HSE run on CeLa3O4Se3 in Amm2 finished: calculated band gap = 1.9 eV